DFT results

## Cl_i at the SiO2/Si0.75Ge0.25(001) heterointerface, 1.66 × 10¹⁴ atoms per square centimeter
DFT-r2SCAN results
remark: another sort of site lies lower; a nearly equal site gives another shift; energies inside the insulator are largely the cost of charging the slab; a lone dopant may differ; an idealized interface; this method failed its lab check
energy relative to the main interface site (as an interstitial, in the interior of Si0.75Ge0.25): 2.16 eV
energy relative to the main interface site (in place of O, in the interface): -0.26 eV
energy relative to the main interface site (as an interstitial, in the interface): 0.00 eV
energy relative to the main interface site (as an interstitial, in the interior of SiO2): 0.78 eV
energy relative to the main interface site (in place of O, in the interior of SiO2): 0.25 eV